Calculated properties

- MoP (P3m1, no. 156), Te-for-P substitution (Te_P), 1 in 18: DFT-PBE density of states within about 0.4 eV of the Fermi energy 0.406 states/eV per atom
- Pb2SnCs3I9 (P-3m1, no. 164): BLYP+D3 (remark: doubtful: the cell and its end members may not have kept one structure) formation energy referenced to the Pm-3m phases of CsSnI3 and CsPbI3 0.242 meV atom⁻¹
- MoWN2 (Imm2, no. 44): DFT-r2SCAN density of states within about 0.2 eV of the Fermi energy 0.516 states/eV per atom, Fermi-surface average of vF 5.951 10⁵ m/s
- AlCrTiC (P-3m1, no. 164): MACE-MPA-0 (machine-learned potential) cell volume per atom 12 A^3/atom
- ReLi4NaO6 (C2, no. 5): SevenNet-0 (machine-learned potential) cell volume per atom 10 A^3/atom
- Zr2HfN3 (Cm, no. 8), neutral N vacancy (V_N) (site 1 of 6), 36-atom cell, from the pure elements: SevenNet-0 (machine-learned potential) formation energy 3.3 eV
- TiOCl (Pmmn), sheet, 1 layer: MACE-MPA-0 (machine-learned potential) (remark: doubtful: it includes the strain energy of another functional's geometry) formation energy per atom -2.5 eV atom⁻¹
- Si3Ge2Sn (P3m1, no. 156), neutral H interstitial (H_i), under +1% of biaxial strain in the (0001) plane (on the ordered crystal's own axes), 24-atom cell: DFT-r2SCAN (remark: doubtful) net magnetic moment of the simulation cell (spin only) 0.334 μ_B, maximum local spin moment 0.034 μ_B
- zinc-blende GaAs (F-43m, no. 216): PET-OMat-S (machine-learned potential) K0 59 GPa; vs measured: bulk modulus 75 GPa (cubic)
- Bi5SbSeTe8, neutral Se-on-Te antisite (site 2 of 8) in a sheet, 30-atom cell: DFT-PBEsol calculated widest gap in the density of states around EF 0.678 eV, calculated HOMO-LUMO gap 0.678 eV
- BiSbSe3, sheet: DFT-HSE06 valence band maximum below the vacuum level 5.9 eV
- NiPtHf2Ge2 (P-4m2, no. 115), Au-for-Ni substitution (Au_Ni), 1 in 4: DFT-PBEsol (remark: doubtful: it includes the strain energy of another functional's geometry) substitution energy E_sub 1.4 eV
- Ni8Pt2PdMnFe4 (Fmm2, no. 42): DFT-PBEsol density of states within about 0.4 eV of the Fermi energy 0.965 states/eV per atom, electron spin polarization in an energy window around EF -43.48 %, maximum local spin moment 3.158 μ_B, formation energy referenced to the Pmm2 phases of Fe2PdPtNi4 and Fe2MnPtNi4 4.913 meV atom⁻¹
- GaSc3O6 (R-3, no. 148): DFT-PBEsol cell volume per atom 12 A^3/atom
- AlBN2 (P3m1, no. 156), (11-20) facet, 5.7 Å film: DFT-PBEsol calculated direct gap Eg,dir 2.304 eV
- cubic BAs (F-43m): DFT-r2SCAN longitudinal wave velocity of the polycrystalline aggregate 7.906 km/s, transverse elastic wave velocity in the polycrystal 5.134 km/s, Debye temperature from elastic constants 700.4 K; vs measured: Debye temperature 800 K (zincblende)